Calculated properties

rhombohedral ScInAl<sub>2</sub>N<sub>4</sub> (R3m) | DFT (PBEsol) | wavenumber of the lowest-lying optical phonon at the Brillouin zone centre (negative if imaginary): 122.9 cm⁻¹